Crystal, Space group, System, Method, Remark, Computed band gap [eV], experiment
LaCaPTe, "R3m, rhombohedral", on the lattice of CaLaAsTe, PBEsol, -, 0.79, -
MoSe3, "P6_322, hexagonal", -, HSE06, doubtful: the cell's symmetry or starting geometry may have kept it from a lower structure, 0.00, -
BiCu2LaO2Se2, "P4mm, tetragonal", -, HSE06, -, 1.03, -
Cd3Mg5S6Se2, P3m1, -, HSE06, -, 2.24, -
MnFe5P, P4/mmm, -, HSE06, doubtful: the cell isn't fully relaxed, 0.00, -
AlGaN2, "R3m, rhombohedral", "+3.6% biaxial strain in the (0001) plane, other dimensions held", r²SCAN, -, 2.61, -
Cd2MgS3, "P-3m1, trigonal", -, LDA, -, 0.62, -
Rh5Mo, "P-62m, hexagonal", -, HSE06, -, 0.00, -
PdTiSi, "F-43m, cubic", -, r²SCANh, -, 1.28, -
Hg2STe, I-42d, -, N12-SX, -, 0.00, -
Pt2CdZnMg2O8, "Imm2, orthorhombic", +1% uniaxial strain along [010], HSE06, -, 2.72, -
SrPdNi, Imma, -, HSE06, -, 0.00, -
GeSn2Te3, "P-3m1, trigonal", -, WC, -, 0.00, -
RuWO4, I41md, -, AM05, doubtful: the gap is so narrow that the bands may be crossed or inverted, 0.05, -
CdMgBa4, "P4/mmm, tetragonal", -, HSE06, -, 0.00, -
CsNO3, "Pmmn, orthorhombic", -, r²SCAN+D3(BJ), -, 3.72, -
MgTe, R-3m, -, DD-r²SCANH, -, 3.34, "MgTe (zincblende, F-43m): band gap 3.4 eV (direct, low temperature)"
ScLuB4, "Pmmm, orthorhombic", -, HSE06, -, 0.00, -
GaYBAs3, "C222_1, orthorhombic", -, HSE06, -, 0.82, -
Bi2Se3, "P2_1/m, monoclinic", -3% biaxial strain in the (100) plane, r²SCANh+SOC, -, 0.98, unstrained Bi2Se3 (R-3m): band gap 0.29 eV
SrAs2Se2S2, "P1, triclinic", -, evGW0@r²SCAN, -, 2.38, -
RuTaSb, "F-43m, cubic", +3.6% uniaxial strain along [001], PBEsol, -, 0.54, -
Cd3Zn3SeTe5, P3m1, at 1.5 GPa, TASK, -, 1.49, -
InCuZnMgS4, "I-4, tetragonal", -, LDA, -, 0.88, -
Al4ZnAs4S, "R3m, rhombohedral", -, HSE06, -, 2.17, -
scheelite-type MoSrO4, -, -, PBEsol, -, 3.72, -
BiMg2PO6, "Cmcm, orthorhombic", -, HISS+SOC, -, 5.18, -
Bi2CuNi, "P-3m1, trigonal", -, LDA, -, 0.00, -
A15 PtCr3, "Pm-3n, cubic", at 6 GPa, HSE06, -, 0.00, -
AgPrO, "P4/nmm, tetragonal", -, HSE06, -, 0.00, -
In3Al3P5Bi, "P3m1, trigonal", -, HSE03, -, 0.00, -
Au2GaScO6, "P2/m, monoclinic", -, HSE06, -, 2.59, -